Simulation summary

According to DFT-r2SCAN, a neutral S monovacancy in niobium(II) sulfide (NbS) (P-3m1) (36-atom cell) has a mean outward displacement of first-shell atoms from the defect site of 0.027 angstrom and a maximum atomic displacement in the host lattice of 0.064 angstrom.

At the r2SCAN+rVV10 level, a neutral Se monovacancy in 2H-WSSe (24-atom cell) shows a mean outward displacement of first-shell atoms from the defect site of -0.064 angstrom and a maximum atomic displacement in the host lattice of 0.077 angstrom.